Calculated properties

Task: estimate the HSE06 ΔSCF on r2SCAN geometries result for a Zn atom (neighbours O at 1.90, 1.96, 1.98 and 2.10 Å; nearest metal Ga at 2.89 Å; 2.66 Å from the defect) at an O vacancy (charge +2; the missing O was bonded to 2 Ga and 1 Zn; nearest metals Ga at 1.6 Å, Ga at 2.4 Å, Zn at 2.7 Å, Ga at 3.0 Å and Ga at 3.5 Å) in amorphous In-Ga-Zn-O (In:Ga:Zn = 1:4:1) (remark: not checked against measurements; a learned potential made the glass; includes a lasting rearrangement of the glass; without the cell's charged background, about 0.2 eV higher per unit of positive charge).
Answer: Zn 2p core-level binding energy shift relative to the Zn average in the defect-free film 0.76 eV